A neutral S-on-Sn antisite in TiSn2S6 in P-3m1 (36-atom cell, from the pure elements) was studied in vdW-DF-cx (remark: doubtful: it includes the strain energy of another functional's geometry), where its E_f equals 1.95 eV.